Computed values

r2SCAN gives the indium aluminum phosphide In$_{2}$AlP$_{3}$ (space group Imm2) a volume of 23.8 Å³/atom. r2SCAN gives Al$_{2}$Ca$_{5}$O$_{14}$Si$_{3}$ (space group P1) a volume of 13.5 Å³/atom. r2SCAN predicts that the zirconium tantalum germanide Zr$_{2}$Ta$_{3}$Ge$_{4}$ (space group P2$_{1}$/c) has a volume of 17.4 Å³/atom. r²SCAN+rVV10 gives the potassium sodium magnesium hydride KNa$_{2}$Mg$_{2}$H$_{7}$ (space group I4/mmm) an energy of formation of -0.32 eV/atom. r2SCAN gives intermetallic La$_{4}$In (space group I4/m) a net moment of 0.00 μB/atom. r²SCAN+rVV10 gives the barium indium phosphide BaIn$_{2}$P$_{2}$ (space group P6$_{3}$/mmc) a shear modulus of 35 GPa and a Young's modulus of 86.7 GPa. r²SCAN+D4 gives C20H19O4NS (space group P1) an energy of formation of -0.19 eV/atom. PBEsol+DMFT at 600 K gives heterosite iron phosphate (double counting: following, bands: pbesol, kelvin: 600) a magnetic ions' share of the states at the poorer edge of that gap of 42 %. As measured, BaAl4 (I4/mmm) has a density of 3.54 g/cm³ (X-ray density). r2SCAN gives intermetallic BaAl$_{4}$ (space group I4/mmm) a density of 3.45 g/cm³, an energy above competing phases of -105 meV/atom, a cohesive energy of 3.56 eV/atom and a states at Fermi level of 0.23 per eV per atom. r2SCAN gives intermetallic MgAuGa (space group P$\bar{6}$2m) a net moment of 0.00 μB/atom. r2SCAN predicts that intermetallic Hf$_{2}$ZnAl$_{3}$ (space group R$\bar{3}$m) has a net moment of 0.00 μB/atom. PBEsol+DMFT at 600 K with U = 5 eV, paramagnetic predicts that fayalite (iron orthosilicate) (u: 5.0, double counting: following, bands: pbesol, kelvin: 600) has a paramagnet's gap by DMFT of 2.5 eV, a paramagnet's largest lasting local moment along one axis by DMFT of 3.85 μB and a largest instantaneous local moment along one axis by DMFT of 3.87 μB. r²SCAN+U+rVV10 gives the (100) surface of titanium tin oxide Ti$_{3}$SnO$_{8}$ (space group Cmmm) an ionization energy of 7.67 eV. r²SCAN+DMFT at 600 K with a fixed double counting, paramagnetic gives intermetallic LaMg$_{4}$Ni$_{2}$ (space group P4$_{2}$/mnm) a paramagnet's gap by DMFT of 0.0 eV, a mass enhancement by DMFT of 1.06, an electronic heat capacity coefficient γ by DMFT, per formula unit of 8.6 mJ/(mol K²), a largest instantaneous local moment along one axis by DMFT of 0.88 μB and a paramagnet's largest lasting local moment along one axis by DMFT of 0.04 μB. r2SCAN gives intermetallic Zr$_{4}$MnCu (space group P4/mcc) a net moment of 0.00 μB/atom. PBEsol+DMFT at 600 K with a fixed double counting predicts that the strontium copper nickel nitride Sr$_{2}$CuNiN$_{2}$ (space group Pmmm) (double counting: fixed, bands: pbesol, kelvin: 600) has a magnetic ions' share of the states at the poorer edge of the gap by DMFT, taken as 0 if there is no gap or a wide band sets it of 0.00 %.